Formula, Symmetry, Case, Functional, Conduction band minimum below the vacuum level [eV], measured
NaCl-type lithium iodide (001) surface, -, 8.9-Å-thick slab, DFT-PBEsol, 1.76, LiI (Fm-3m): electron affinity 1.4 eV
Al1 Ga1 O3 (112̄0) surface, R3c, 4.9-Å-thick slab, PBEsol+D3, 4.93, -